## a-InGaZnO$_{4}$ obtained at a quenching rate of 3 K ps⁻¹, Zn atom (bonded to 4 O; 2.65 Å from the defect) at interstitial H (charge +1; as a hydroxyl; nearest metals Ga at 2.5 Å, Zn at 2.7 Å, Zn at 2.7 Å, In at 2.8 Å and Zn at 2.8 Å)
HSE06 on r2SCAN geometries results
remark: such values missed their lab check; a learned potential made the glass
⁶⁷Zn quadrupole coupling constant (C_Q): -25.0 MHz

## the reaction CH3NCCH2* → CH3NCCH* + H* on Ru(10-11)
rev-vdW-DF2 results
remark: this method missed its lab check
reaction barrier measured from the adsorbed reactant: 0.45 eV
transition-state energy relative to the gas-phase reactant: -3.07 eV

## O vacancy in amorphous In–Ga–Zn–O with a cation ratio In:Ga:Zn of 1:3:6, Fermi level at the conduction band edge, relative to ½O$_{2}$
DFT (r2SCAN) results
remark: a learned potential made the glass; not checked against measurements
inter-sample standard deviation of the lowest formation energy plus the long-range migration barrier, charge state +2: 0.40 eV

## α-GaN, Si on the N site (Si$_{N}$), charge -1, atom: N with 4 Ga at 1.91 to 1.97 Å, 3.3 Å from the defect
r2SCAN ΔSCF results
remark: such values missed their lab check
ΔBE(N 1s) vs. defect-free bulk: -0.58 eV
N 1s BE shift due to initial-state effects, relative to the perfect lattice: -0.53 eV
final-state relaxation contribution to the N 1s BE shift from the perfect-lattice value: -0.05 eV

## (100)-(2×1) Si$_{0.5}$Ge$_{0.5}$ with a single H on each dimer atom, after trading 4.9 H per nm² for I, 1.23 nm² supercell
r2SCAN+rVV10 results
remark: one random arrangement of the alloy
Q$_{Bader}$ (mean, before modification) of surface Si that ends up bonded to 1 added I: 0.91 e
post-modification mean Bader charge of surface Si bound to 1 added I: 0.71 e
pre-modification mean length of intact back-bonds to Ge and Si at surface Si sites that receive 1 added I: 2.404 Å
mean back-bond length after the modification step for surface silicon bearing 1 added I (intact bonds to germanium and silicon only): 2.416 Å

## methylated a-SiO$_{2}$ (SiOCH model) with 2.8 Si-CH$_{3}$ and 1.4 OH per nm², reaction O-H* + SiPh(OMe)3 → O-SiPh(OMe)2* + MeOH (SiPh(OMe)3 = trimethoxy(phenyl)silane), surface cell area 1.45 nm², p = 10 Pa
transition-state theory on optB88-vdW//r2SCAN+rVV10 results
remark: r2SCAN+rVV10 missed its lab check on sticking probabilities; one patch of a glass that a learned potential made; the slab may have a lower form
log10 of the net turnover frequency in s⁻¹ at 150 °C, neglecting competing reactions: -4.5
log10 of the net turnover frequency in s⁻¹ at 250 °C, neglecting competing reactions: -4.1
log10 of the net turnover frequency in s⁻¹ at 350 °C, neglecting competing reactions: -4.1
log10 of the net turnover frequency in s⁻¹ at 450 °C, neglecting competing reactions: -4.1

## CHCCHCO adsorbed on Rh(111)
detailed balance with unit sticking on RPBE//rev-vdW-DF2 results
remark: the same calculation in rev-vdW-DF2 missed its lab check on binding energies
log10 of the thermal desorption rate constant k$_{des}$ in s⁻¹ at 200 °C: -7.5
log10 of the thermal desorption rate constant k$_{des}$ in s⁻¹ at 300 °C: -2.7
log10 of the thermal desorption rate constant k$_{des}$ in s⁻¹ at 400 °C: 0.6

## SiH2(NEt2)2 adsorbed on bare MgO(100), molecular adsorbate, areal density 0.57 nm⁻²
ωB97M-V//r2SCAN+rVV10 results
remark: not checked against measurements
adsorbate binding energy E$_{b}$ (more negative = stronger binding): -1.93 eV

## CoSi2 (space group Fm-3m), Cu migration by the vacancy mechanism, on Co's site, paired with a vacancy of Co, rich limits set by the pure elements or spontaneous vacancies, ignoring other compounds
DFT (r2SCAN) results
remark: this method missed its lab check; an upper bound; diffusion in real samples may be far faster
activation energy for diffusion including vacancy formation in the cobalt-rich limit: 4.79 eV
activation energy for diffusion including vacancy formation in the silicon-rich limit: 3.56 eV

## the gas-phase reaction Bi(OMe)3 → Bi(OMe)2 + OMe
CCSD(T)//PBE0-D3(BJ) results
remark: not checked against measurements
BDE_298: 278.4 kJ/mol

## amorphous phase of In-Ga-Zn-O with 4:1:1 cation stoichiometry, In atom (bonded to 5 O; 2.61 Å from the defect) at an O vacancy holding two H (charge +2; as one H on metal and a hydroxyl; the missing O was bonded to 3 In and 1 Ga; nearest metals In at 2.2 Å, In at 2.2 Å, In at 2.3 Å, Ga at 2.4 Å and In at 3.1 Å)
LAK on r2SCAN geometries results
remark: such values missed their lab check, which had only other elements; a learned potential made the glass
¹¹⁵In nuclear quadrupole coupling constant (C_Q): 65 MHz

## amorphous HfO2 on amorphous SiO2, O atom (bonded to 2 Si at 1.57 Å with an angle of 174°; 6.0 Å into the amorphous SiO2 from the interface) in a stack
r2SCAN ΔSCF on HSE06 geometries results
remark: atoms' shifts narrowly missed their lab check; one small model of the interface; includes this model's interface dipole
O 1s core-level shift with respect to the mean binding energy in the a-HfO$_{2}$ interior: 1.67 eV

## decomposition HN(CH$_{3}$)$_{2}$* → N(CH$_{3}$)$_{2}$* + H* over Al-terminated γ-TiAl(110)
optB88-vdW//rev-vdW-DF2 results
remark: not checked against measurements
ΔE$_{rxn}$ (species adsorbed separately): -0.42 eV

## gas-phase dissociative ionization e⁻ + AlMe2Br → AlMeBr⁺ + CH3 + 2 e⁻
PBE0-D3(BJ)//ωB97X-D3(BJ) results
remark: not checked against measurements
thermochemical threshold at 0 K: 10.29 eV

## C5H6(ad) → C5H5(ad) + H(ad) on the (211) facet of Ir
harmonic transition-state theory on r2SCAN+rVV10//rev-vdW-DF2 results
remark: the same calculation in rev-vdW-DF2 missed its lab check on barriers
log10 of the forward rate constant in s⁻¹ at 200 °C: 6.7
log10 of the forward rate constant in s⁻¹ at 300 °C: 7.8
log10 of the forward rate constant in s⁻¹ at 400 °C: 8.5
log10 of the site-normalized backward rate constant in s⁻¹ at unit coverages, 300 °C: 3.4
log10 of the reactive sticking coefficient at 300 °C: 0.0

## polar orthorhombic (Pca21) Hf$_{0.5}$Zr$_{0.5}$O$_{2}$ with N on 3.12% of the anion sites and compensating vacancies on 1.56% of the O sites, (001) film, in-plane biaxial strain +2%, a single quasi-random Hf$_{16}$Zr$_{16}$O$_{61}$N$_{2}$ configuration
r2SCAN+rVV10 results
mean Born charge of hafnium: 5.21 e
mean Born charge of zirconium: 5.26 e
mean Born charge of oxygen: -2.64 e
mean Born charge of nitrogen: -3.09 e

## β-Si$_{3}$N$_{4}$(0001) with NH$_{2}$ and NH coverages of 6.0 and 6.0 nm⁻², band of the Si-N stretch of NH bonded to Hf and Si (2 modes per cell) at the reacting site after the step N-H* + Hf(NEtMe)4 → N-Hf(NEtMe)3* + HNEtMe, 1.5 nm² surface cell
DFT (PBEsol) results
remark: not checked against measurements; the product may have lower forms
IR band intensity per simulation cell (electric field along the surface normal): 78 km/mol

## amorphous HfO2 with 6.7 OH per nm², reaction O-H* + Hf(NMe2)4 → O-Hf(NMe2)3* + HNMe2 (Hf(NMe2)4 = tetrakis(dimethylamido)hafnium) at a full inhibitor layer of methanesulfonic acid (bound by MeSO3H + OH* → CH3SO3* + H2O; 4.2 per nm²), 1.19 nm² cell, gas at 10 Pa
transition-state theory on ωB97M-V//r2SCAN+rVV10 results
remark: not checked against measurements; a surface atom is drawn up, over an unknown barrier; one patch of a glass that a learned potential made; other bonds change too; with estimated vibrations
log10 of the desorption rate constant of the gaseous product in s⁻¹ at 250 °C: 12.7

## In–P oxidation reaction between HO$_{2}$⁻ and the In(OH)$_{2}$(H$_{2}$O)–PH$_{2}$ molecular cluster model of InP in aqueous solution, 3 additional explicit water molecules, 1 M etchant, stepwise oxidation
LC-ωPBE-D3(BJ)/SMD//B3LYP-D4 results
remark: this method missed its lab check; includes the metal's uptake of water; the metal may hold too few waters
Gibbs free energy of the reactant complex relative to the separated reactants at 25 °C: -35.2 kJ/mol
Gibbs energy of the first transition state relative to the separated reactants (P-O forms, O-O breaks and 2 H transfers, 25 °C): 96.4 kJ/mol
Gibbs energy of the first intermediate relative to the separated reactants (with the bond whole and no new group other than water on the metal after the oxidant has split, 25 °C): -362.4 kJ/mol
relative free energy of TS2 at 25 °C (In-O bond formation, separated reactants taken as zero): -346.5 kJ/mol
Gibbs energy of the second intermediate relative to the separated reactants (with the bond whole and a new group other than water on the metal after the oxidant has split, 25 °C): -346.1 kJ/mol
relative free energy of TS3 (2 H transfers, 25 °C, isolated reactants = 0): -321.0 kJ/mol

## aqueous-phase Si-N cleavage by HF + H$_{3}$PO$_{4}$ in Si(NH$_{2}$)$_{3}$-N(SiH$_{3}$)$_{2}$ (SiN cluster model), with 3 extra water molecules treated explicitly, 1 mol L⁻¹ preassembled etchant, via an associative pathway
ωB97M-V/C-PCM//B3LYP-D4 results
remark: this method missed its lab check; in ωB97M-V/SMD it lies below a neighboring minimum, so is no barrier from that side
relative Gibbs energy of TS2 (hydrogen transfer, 25 °C, separated reactants as zero): -32.6 kJ/mol

## the gas-phase dissociation Se(CF3)2⁺ → Se(CF3)⁺ + CF3
ωB97M-V//ωB97X-D3(BJ) results
remark: not checked against measurements
D(0 K): 2.56 eV

## a free-standing (210) film of 5 cation layers cut from brookite (Pbca) TiO2, indexed on a 9.2 × 5.4 × 5.1 Å cell, bare
PBEsol on r2SCAN+rVV10 geometries results
remark: not checked against measurements
E$_{surf}$ (mean of both faces): 0.80 J/m^2
vacuum-level difference ΔE$_{vac}$ between the two sides (absolute value): 0.00 eV

## SiCl$_{4}$ adsorbate on Mo(110)
rev-vdW-DF2 results
remark: this method missed its lab check on binding energies
adsorption Gibbs free energy ΔG$_{ads}$(T, p) at T = 200 °C and p = 10 Pa, harmonic approximation: 0.51 eV
adsorption Gibbs free energy ΔG$_{ads}$(T, p) at T = 300 °C and p = 10 Pa, harmonic approximation: 0.75 eV
adsorption Gibbs free energy ΔG$_{ads}$(T, p) at T = 400 °C and p = 10 Pa, harmonic approximation: 0.98 eV

## gas-phase fragmentation of PbOCl2⁺ to O⁺ and neutral PbCl2
ωB97M-V//ωB97X-D3(BJ) results
remark: not checked against measurements
D(0 K): 4.78 eV